First-principles data

| crystal | symmetry | case | theory | result |
|---|---|---|---|---|
| monoclinic CdO$_6$Sr$_2$W | - | (001)-oriented surface, top layer 2 O, then CdW, from the bulk band edges | HSE06 hybrid DFT | conduction band minimum below the vacuum level 2.5 eV |
| monoclinic HfO2 | P21/c | Si on Hf's site next to Ta on Hf's site | PBE0 | binding energy (positive if bound) for ($\mathrm{Si_{Hf}}$–$\mathrm{Ta_{Hf}}$)$^{2+}$ formed from $\mathrm{Si_{Hf}}^{1+}$ + $\mathrm{Ta_{Hf}}^{1+}$ 0.12 eV; binding energy (positive if bound) for ($\mathrm{Si_{Hf}}$–$\mathrm{Ta_{Hf}}$)$^{1+}$ formed from $\mathrm{Si_{Hf}}^{0}$ + $\mathrm{Ta_{Hf}}^{1+}$ 0.39 eV; binding energy (positive if bound) for ($\mathrm{Si_{Hf}}$–$\mathrm{Ta_{Hf}}$)$^{0}$ formed from $\mathrm{Si_{Hf}}^{0}$ + $\mathrm{Ta_{Hf}}^{0}$ 0.27 eV; binding energy (positive if bound) for ($\mathrm{Si_{Hf}}$–$\mathrm{Ta_{Hf}}$)$^{1-}$ formed from $\mathrm{Si_{Hf}}^{1-}$ + $\mathrm{Ta_{Hf}}^{0}$ 0.20 eV |
| Fe$_3$GeTe$_2$ | P6$_3$/mmc | (0001)-oriented surface, top layer Te, then Fe | r2SCAN+rVV10 | Fe magnetic moment (topmost sites, within atomic spheres) 2.78 μ_B |
| Li3PS4 | Pmn21 | (110) surface, ending in Li over S, Li and S, from the bulk band edges | HSE06 hybrid DFT | ionization potential (IP) 6.5 eV |